When Nb2Ti5 (C2/c, monoclinic) is calculated with r2SCAN, the 3d-projected local density of states at the Fermi level per eV per titanium atom is 0.95 and the 4d-projected local density of states at the Fermi level per eV per niobium atom is 0.72.
When Pd8SnAs2 (C2/m) is calculated with r2SCAN, the real permittivity ε′ at 633 nm is -3.4 and the imaginary part of the relative permittivity at 633 nm is 17.